We ran DD-PBE0 on N on O's site in amorphous InGaZnO4 of low density (5.53 g/cm³) (at an O site originally bonded to Ga at 1.90 Å, In at 2.25 Å, In at 2.25 Å, In at 2.32 Å, Fermi level at the conduction band minimum, against ½N2 and ½O2) (remark: a learned potential made the glass; not checked against measurements, and a related check on crystals missed; a single hole may be bound too weakly; one site in one model) and found that its formation energy (charge 0) is 4.90 eV.
We ran rev-vdW-DF2 on W(110) with adsorbed CH$_{3}$CH$_{2}$I and found that its shortest bond from adsorbate I to surface W is 2.83 Å, its C-H bond length within the adsorbate is 1.10 Å, its C-C bond length within the adsorbate is 1.50 Å and its C-I bond length within the adsorbate is 2.29 Å.